Calculated properties

formula	symmetry	method	theoretical band-gap energy [eV]
cubic ZrPd2Ga	Fm-3m	MS2	0.0
hexagonal Mg2HgO3	P-6m2	M11	5.9